Calculated properties

With r²SCAN+SOC, we obtain for the (010) surface of ScZrGa2Ge2 in Amm2, No. 38 (5.8 Å thick) (remark: doubtful: it includes the strain energy of another functional's geometry) a surface energy per unit area of 1.25 J/m^2.